{"compound": "ordered Rb2PdSe1.5S0.5", "space_group": "Cm", "method": "DFT (PBEsol)", "remark": "doubtful", "hole mass (harmonic mean over directions) [m_e]": 1.453}
{"compound": "HgGeSe", "space_group": "Pmn21", "method": "DFT-LDA", "calculated band gap [eV]": 0.00}
{"compound": "lutetium zirconium nitride Lu3Zr2N4", "space_group": "P-3m1", "method": "DFT (r2SCAN)", "density [g/cm³]": 9.851, "mean distance to the nearest neighbour [Å]": 2.314, "lattice constant a [Å]": 3.300, "lattice constant c [Å]": 13.64, "mean distance from the Lu site to its first shell of neighbours [Å]": 2.340}
{"compound": "YAlO3", "space_group": "Pnma", "system": "at 6 GPa", "method": "DFT (PBEsol)", "remark": "without LO-TO splitting", "top optical phonon [cm⁻¹]": 748}
{"compound": "intermetallic RhPd", "space_group": "I41/amd", "method": "DFT (r2SCAN)", "volume [Å³ per atom]": 14.3}
{"compound": "Cs2PdH2", "space_group": "I4/mmm", "method": "DFT (r2SCAN)", "volume [Å³ per atom]": 27.0}
{"compound": "intermetallic PtNiAl2", "space_group": "Fm-3m", "method": "DFT (PBEsol)", "energy of formation [eV per atom]": -0.82}
{"compound": "delafossite AgAlO2", "space_group": "R-3m", "method": "evGW0@r²SCAN", "calculated smallest direct gap [eV]": 4.352}
{"compound": "intermetallic ZrPtSn", "space_group": "F-43m", "system": "+1.5% uniaxial strain along [001]", "method": "BEEF-vdW", "energy relative to the unstrained cell [meV/atom]": 1.997, "uniaxial stress, positive in tension [GPa]": 1.921}
{"compound": "BaLaAuS3", "space_group": "Cmcm", "method": "DD-r²SCANH", "calculated band gap [eV]": 2.91}
{"compound": "BaAl2SiSe6", "space_group": "P1", "system": "-1.2% biaxial strain in the (010) plane", "method": "evGW0@PBEsol", "calculated smallest direct gap [eV]": 3.649}
{"compound": "Y4ZnAl3", "space_group": "P4/mmm", "method": "LDA (VWN)", "density of states within about 0.2 eV of the Fermi level [states/eV per atom]": 0.520}
{"compound": "ordered In0.25Ga0.25Al0.5P", "space_group": "Amm2", "system": "+0.5% biaxial strain in the (001) plane", "method": "PBEsol on HSE06 bands + SOC", "electron mobility at 300 K (mean over directions) [cm²/(V s)]": 305.3, "electron mobility at 300 K (in the strained plane, on average) [cm²/(V s)]": 368.6, "electron mobility at 300 K (normal to the strained plane) [cm²/(V s)]": 178.6, "hole mobility at 300 K (mean over directions) [cm²/(V s)]": 197.6, "hole mobility at 300 K (in the strained plane, on average) [cm²/(V s)]": 219.7, "hole mobility at 300 K (normal to the strained plane) [cm²/(V s)]": 153.5}
{"compound": "SnHfSi2O8", "space_group": "Cmmm", "method": "DFT (r2SCAN)", "bulk modulus [GPa]": 265}
{"compound": "AcZn2PAs3N", "space_group": "Cm", "method": "DFT (r2SCAN)", "energy of formation [eV per atom]": -0.53}
{"compound": "calcium lanthanum palladium arsenide CaLaPd2As2", "space_group": "P-3m1", "method": "hybrid DFT (HSE06)", "energy of formation [eV per atom]": -1.32}
{"compound": "MnGe2I6", "space_group": "C2/m", "system": "on the lattice of MgGe2I6", "method": "SCAN+rVV10", "largest spin moment on one atom [μB]": 4.471}
{"compound": "zinc-blende BeSe", "space_group": "F-43m", "system": "at 5 GPa", "method": "DFT (r2SCAN)", "static permittivity": 7.2}
{"compound": "Li2GeI4", "space_group": "C2/m", "method": "PBEsol+D3", "mean electron mass [electron masses]": 0.28}
{"compound": "praseodymium yttrium oxide PrYO2", "space_group": "R-3m", "method": "DFT (PBEsol)", "density of states within about 0.2 eV of the Fermi level [states/eV per atom]": 1.666, "mean Fermi velocity [10⁵ m/s]": 0.696, "spin polarisation near the Fermi level [%]": 89.19, "largest spin moment on one atom [μB]": 1.845}
{"compound": "La2OTeS", "space_group": "Ima2", "method": "MACE-MPA-0 (machine-learned potential)", "transverse speed of sound in a polycrystal [km/s]": 1.690, "elastic Debye temperature [K]": 193.1}
{"compound": "cadmium bromide CdBr3", "space_group": "C2", "method": "DFT (PBEsol)", "lowest optical phonon at the zone centre (negative if imaginary) [cm⁻¹]": 21.37, "mean electronic relative permittivity": 3.744, "long-wavelength refractive index (mean over directions)": 1.935}
{"compound": "YTiInGa", "space_group": "F-43m", "system": "on the lattice of YScInGa", "method": "PBEsol+SOC", "net moment [μB per atom]": 0.32}
{"compound": "ordered In0.5Ga0.5BN2", "space_group": "Amm2", "system": "+3.6% uniaxial strain along [010], other dimensions held", "method": "DD-RSH-CAM", "calculated smallest direct gap [eV]": 3.277}
{"compound": "ZnAl2SnN4", "space_group": "I-4", "method": "DFT (PBEsol)", "lowest optical phonon at the zone centre (negative if imaginary) [cm⁻¹]": 166.9, "mean lattice thermal conductivity at 300 K [W/(m K)]": 50.06, "lattice thermal conductivity across the c axis at 300 K [W/(m K)]": 49.99, "mean lattice thermal conductivity at 300 K with a single isotope of each element [W/(m K)]": 53.92}
{"compound": "BaPbHgO2Br2", "space_group": "Cm", "method": "r²SCAN+rVV10", "remark": "doubtful", "hole mass (harmonic mean over directions) [m_e]": 2.786}
{"compound": "intermetallic TiRuAu2", "space_group": "P4/mmm", "method": "LAK", "density of states within about 0.2 eV of the Fermi level [states/eV per atom]": 0.458, "mean Fermi velocity [10⁵ m/s]": 2.354}
{"compound": "CsRbHOBr", "space_group": "Cm", "method": "SevenNet-l3i5 (machine-learned potential)", "bulk modulus [GPa]": 10}
{"compound": "Pb4SnSe3Te2", "space_group": "R3m", "method": "DFT (r2SCAN)", "remark": "doubtful", "hole mass (harmonic mean over directions) [m_e]": 0.113}
{"compound": "AlInSi2O7", "space_group": "C2", "method": "DFT (r2SCAN)", "mean electron mass [electron masses]": 0.45}
{"compound": "ordered ZnS0.5Se0.5", "space_group": "I-42d", "system": "+1% biaxial strain in the (110) plane, other dimensions held", "method": "Stillinger-Weber (force field)", "remark": "without LO-TO splitting", "top optical phonon [cm⁻¹]": 435}
{"compound": "intermetallic Sc2Sn", "space_group": "P63/mmc", "method": "DFT (r2SCAN)", "volume [Å³ per atom]": 22.5}